Simulation summary

amorphous phase of In-Ga-Zn-O with 10:1:1 cation stoichiometry, In atom (bonded to 5 O; 3.56 Å from the defect) at interstitial H (charge -1; as H on metal; nearest metals In at 1.8 Å, In at 2.1 Å, Ga at 2.9 Å, In at 3.6 Å and In at 3.7 Å) by HSE06 on r2SCAN geometries (remark: such values missed their lab check, which had only other elements; a learned potential made the glass; usually not the lowest form at this charge) -> C_Q(¹¹⁵In) 263 MHz
amorphous phase of In-Ga-Zn-O with 3:1:1 cation stoichiometry, In atom (neighbours O at 2.02, 2.07, 2.10 and 2.10 Å; nearest metal Ga at 3.13 Å; 2.7 Å from the defect) at an O vacancy (charge +2; the missing O was bonded to 3 In; nearest metals In at 2.6 Å, In at 2.6 Å, In at 2.7 Å, In at 3.1 Å and In at 3.5 Å) by HSE06 on r2SCAN geometries (remark: such values missed their lab check, which had only other elements; a learned potential made the glass) -> C_Q(¹¹⁵In) 677 MHz, quadrupolar asymmetry parameter η_Q 0.33
low-density amorphous InGaZnO4 (5.53 g/cm³), In atom (bonded to 4 O; to 5 O without the defect; 2.06 Å from the defect) at an O vacancy (charge +2; the missing O was bonded to 1 In and 2 Ga; nearest metals In at 2.1 Å, Ga at 2.6 Å, Ga at 2.6 Å, In at 3.3 Å and Zn at 3.4 Å) by DFT (r2SCAN) (remark: such values missed their lab check, which had only other elements; a learned potential made the glass; the sign means little, as η is near 1) -> C_Q(¹¹⁵In) -422 MHz, quadrupolar asymmetry parameter η_Q 0.96
amorphous In-Ga-Zn oxide (In:Ga:Zn = 4:2:3), In atom (bonded to 6 O; 3.97 Å from the defect) at interstitial H (charge +1; as a hydroxyl; nearest metals Zn at 2.4 Å, Zn at 2.5 Å, Ga at 2.6 Å, In at 2.7 Å and In at 2.8 Å) by HSE06 on r2SCAN geometries (remark: such values missed their lab check, which had only other elements; a learned potential made the glass; the sign means little, as η is near 1) -> C_Q(¹¹⁵In) -158 MHz
amorphous In-Zn mixed oxide with a molar In-to-Zn ratio of 1:1, In atom (bonded to 6 O; to 5 O without the defect; 2.71 Å from the defect) at interstitial H (charge -1; as a hydroxyl; nearest metals In at 2.6 Å, In at 2.7 Å, In at 2.7 Å, Zn at 2.9 Å and Zn at 3.1 Å) by HSE06 on r2SCAN geometries (remark: such values missed their lab check, which had only other elements; a learned potential made the glass; metals trap two of the electrons, and in HSE06 such forms are almost never as stable as charge +1; includes a lasting rearrangement of the glass) -> C_Q(¹¹⁵In) 148 MHz
amorphous In-Ga mixed oxide with a molar In-to-Ga ratio of 1:1, In atom (bonded to 6 O; 2.07 Å from the defect) at an O vacancy (charge +2; the missing O was bonded to 4 In; nearest metals In at 2.1 Å, In at 2.2 Å, In at 2.5 Å, In at 2.7 Å and Ga at 3.7 Å) by HSE06 on r2SCAN geometries (remark: such values missed their lab check, which had only other elements; a learned potential made the glass) -> C_Q(¹¹⁵In) 111 MHz
amorphous phase of In-Ga-Zn-O with 2:1:2 cation stoichiometry, In atom (bonded to 5 O and 1 H; to 5 O without the defect; 1.88 Å from the defect) at interstitial H (charge -1; as H on metal; nearest metals Zn at 1.8 Å, In at 1.9 Å, Zn at 2.4 Å, In at 3.3 Å and Zn at 3.4 Å) by LAK on r2SCAN geometries (remark: such values missed their lab check, which had only other elements; a learned potential made the glass; usually not the lowest form at this charge) -> C_Q(¹¹⁵In) 225 MHz
amorphous In-Ga mixed oxide with a molar In-to-Ga ratio of 3:1, In atom (with a share of the trapped electrons; neighbours O at 2.11, 2.15, 2.16, 2.25 and 2.35 Å; nearest metal In at 2.72 Å; 3.14 Å from the defect) at interstitial H (charge -1; as a hydroxyl; nearest metals In at 2.6 Å, In at 2.6 Å, In at 2.6 Å, In at 2.8 Å and In at 3.1 Å) by LAK on r2SCAN geometries (remark: such values missed their lab check, which had only other elements; a learned potential made the glass; it may ionize in a larger cell; metals trap two of the electrons, and in HSE06 such forms are almost never as stable as charge +1; includes a lasting rearrangement of the glass) -> C_Q(¹¹⁵In) -186 MHz, quadrupolar asymmetry parameter η_Q 0.28
non-crystalline In2O3, In atom (bonded to 5 O; 3.18 Å from the defect) at an O vacancy (charge +2; the missing O was bonded to 4 In; nearest metals In at 2.0 Å, In at 2.4 Å, In at 2.5 Å, In at 2.7 Å and In at 3.2 Å) by HSE06 on r2SCAN geometries (remark: such values missed their lab check, which had only other elements; a learned potential made the glass; includes a lasting rearrangement of the glass) -> C_Q(¹¹⁵In) 173 MHz
amorphous phase of In-Ga-Zn-O with 2:2:1 cation stoichiometry, In atom (bonded to 5 O; 2.74 Å from the defect) at interstitial H (charge -1; as H on metal; nearest metals Ga at 1.6 Å, In at 2.7 Å, Zn at 2.8 Å, In at 3.1 Å and Ga at 3.5 Å) by LAK on r2SCAN geometries (remark: such values missed their lab check, which had only other elements; a learned potential made the glass; usually not the lowest form at this charge; includes a lasting rearrangement of the glass) -> C_Q(¹¹⁵In) 212 MHz
amorphous In-Ga mixed oxide with a molar In-to-Ga ratio of 1:2, In atom (bonded to 6 O; 3.03 Å from the defect) at an O vacancy holding one H (charge -1; as H on metal; the missing O was bonded to 2 In and 1 Ga; nearest metals Ga at 1.5 Å, In at 2.0 Å, In at 2.4 Å, Ga at 3.0 Å and Ga at 3.4 Å) by LAK on r2SCAN geometries (remark: such values missed their lab check, which had only other elements; a learned potential made the glass; metals trap two of the electrons, and in HSE06 such forms are almost never as stable as charge +1) -> C_Q(¹¹⁵In) 152 MHz
amorphous phase of In-Ga-Zn-O with 3:1:2 cation stoichiometry, In atom (bonded to 6 O; 3.63 Å from the defect) at interstitial H (charge -1; as H on metal; nearest metals Ga at 1.7 Å, In at 1.9 Å, Zn at 2.2 Å, Ga at 3.0 Å and In at 3.4 Å) by DFT (r2SCAN) (remark: such values missed their lab check, which had only other elements; a learned potential made the glass; the structure isn't a minimum in HSE06; usually not the lowest form at this charge) -> C_Q(¹¹⁵In) 163 MHz, quadrupolar asymmetry parameter η_Q 0.56
amorphous phase of In-Ga-Zn-O with 2:1:1 cation stoichiometry, In atom (bonded to 5 O; 3.63 Å from the defect) at an O vacancy (charge +2; the missing O was bonded to 1 In and 2 Ga; nearest metals In at 2.1 Å, Ga at 2.6 Å, Ga at 2.7 Å, Zn at 3.2 Å and In at 3.3 Å) by DFT (r2SCAN) (remark: such values missed their lab check, which had only other elements; a learned potential made the glass) -> C_Q(¹¹⁵In) 247 MHz, quadrupolar asymmetry parameter η_Q 0.32
amorphous phase of In-Ga-Zn-O with 2:1:3 cation stoichiometry, In atom (bonded to 6 O; 3.57 Å from the defect) at an O vacancy holding one H (charge +1; as H on metal; the missing O was bonded to 2 In and 1 Zn; nearest metals Zn at 1.8 Å, In at 2.0 Å, In at 2.3 Å, In at 3.3 Å and Zn at 3.5 Å) by LAK on r2SCAN geometries (remark: such values missed their lab check, which had only other elements; a learned potential made the glass) -> C_Q(¹¹⁵In) 137 MHz
amorphous In-Ga mixed oxide with a molar In-to-Ga ratio of 2:1, In atom (bonded to 7 O; to 6 O without the defect; 3.98 Å from the defect) at an O vacancy (charge 0; the missing O was bonded to 2 In and 1 Ga; nearest metals In at 1.5 Å, In at 1.8 Å, Ga at 1.9 Å, Ga at 3.5 Å and In at 3.6 Å) by HSE06 on r2SCAN geometries (remark: such values missed their lab check, which had only other elements; a learned potential made the glass) -> C_Q(¹¹⁵In) -263 MHz
amorphous In-Zn oxide (In:Zn = 5:1), In atom (bonded to 6 O at 2.08 to 2.31 Å), defect-free, quenched sample 2 by HSE06 on r2SCAN geometries (remark: such values missed their lab check, which had only other elements; a learned potential made the glass) -> C_Q(¹¹⁵In) -302 MHz
amorphous phase of In-Ga-Zn-O with 4:1:1 cation stoichiometry, In atom (bonded to 5 O at 2.04 to 2.23 Å), non-defective cell, melt-quench realization 4 by r2SCAN with semicore states (remark: such values missed their lab check, which had only other elements; a learned potential made the glass) -> C_Q(¹¹⁵In) -221 MHz
amorphous In-Ga mixed oxide with a molar In-to-Ga ratio of 1:5, In atom (bonded to 6 O at 2.00 to 2.57 Å), non-defective cell, melt-quench realization 2 by r2SCAN with semicore states (remark: such values missed their lab check, which had only other elements; a learned potential made the glass) -> C_Q(¹¹⁵In) -456 MHz
amorphous In-Zn oxide (In:Zn = 1:2), In atom (bonded to 6 O; to 5 O without the defect; 2.41 Å from the defect) at interstitial H (charge +1; as a hydroxyl; nearest metals Zn at 2.3 Å, Zn at 2.4 Å, In at 2.4 Å, Zn at 2.4 Å and In at 2.8 Å) by LAK on r2SCAN geometries (remark: such values missed their lab check, which had only other elements; a learned potential made the glass) -> C_Q(¹¹⁵In) 175 MHz
amorphous phase of In-Ga-Zn-O with 5:1:6 cation stoichiometry, In atom (with a share of the trapped electrons; neighbours O at 2.10, 2.16 and 2.23 Å; nearest metal Zn at 2.56 Å; 3.57 Å from the defect) at interstitial H (charge -1; as a hydroxyl; nearest metals In at 2.2 Å, Zn at 2.4 Å, Zn at 2.5 Å, In at 2.5 Å and In at 2.9 Å) by HSE06 on r2SCAN geometries (remark: such values missed their lab check, which had only other elements; a learned potential made the glass; metals trap two of the electrons, and in HSE06 such forms are almost never as stable as charge +1; includes a lasting rearrangement of the glass) -> C_Q(¹¹⁵In) -424 MHz, quadrupolar asymmetry parameter η_Q 0.49
amorphous phase of In-Ga-Zn-O with 1:3:6 cation stoichiometry, In atom (bonded to 5 O at 2.11 to 2.24 Å), non-defective cell, melt-quench realization 3 by LAK on r2SCAN geometries (remark: such values missed their lab check, which had only other elements; a learned potential made the glass; the sign means little, as η is near 1) -> C_Q(¹¹⁵In) -161 MHz
amorphous In-Zn mixed oxide with a molar In-to-Zn ratio of 1:3, In atom (bonded to 5 O; to 6 O without the defect; 2.56 Å from the defect) at an O vacancy (charge +2; the missing O was bonded to 1 In and 3 Zn; nearest metals Zn at 2.0 Å, Zn at 2.3 Å, In at 2.6 Å, Zn at 2.7 Å and Zn at 3.3 Å) by HSE06 on r2SCAN geometries (remark: such values missed their lab check, which had only other elements; a learned potential made the glass) -> C_Q(¹¹⁵In) 321 MHz
amorphous phase of In-Ga-Zn-O with 1:3:2 cation stoichiometry, In atom (bonded to 6 O; 2.42 Å from the defect) at interstitial H (charge +1; as a hydroxyl; nearest metals Zn at 2.4 Å, In at 2.4 Å, Zn at 2.5 Å, Zn at 2.7 Å and Zn at 2.7 Å) by DFT (r2SCAN) (remark: such values missed their lab check, which had only other elements; a learned potential made the glass) -> C_Q(¹¹⁵In) 267 MHz, quadrupolar asymmetry parameter η_Q 0.84
amorphous In-Ga-Zn oxide (In:Ga:Zn = 1:2:1), In atom (bonded to 5 O; 3.47 Å from the defect) at interstitial H (charge +1; as a hydroxyl; nearest metals In at 2.7 Å, Ga at 2.9 Å, In at 2.9 Å, Ga at 3.2 Å and Ga at 3.3 Å) by DFT (r2SCAN) (remark: such values missed their lab check, which had only other elements; a learned potential made the glass; includes a lasting rearrangement of the glass) -> C_Q(¹¹⁵In) 223 MHz, quadrupolar asymmetry parameter η_Q 0.73
amorphous In-Zn mixed oxide with a molar In-to-Zn ratio of 2:1, In atom (bonded to 5 O; 3.04 Å from the defect) at interstitial H (charge +1; as a hydroxyl; nearest metals In at 2.6 Å, In at 2.6 Å, Zn at 2.7 Å, Zn at 2.8 Å and Zn at 3.0 Å) by LAK on r2SCAN geometries (remark: such values missed their lab check, which had only other elements; a learned potential made the glass; includes a lasting rearrangement of the glass) -> C_Q(¹¹⁵In) -393 MHz